Task: estimate the DFT (r2SCAN) result for cinnabar-type mercury(II) selenide.
Answer: average electron effective mass 0.54 m_e
Measurements on HgSe (zinc blende, F-43m) find an electron mass of 0.03 m_e.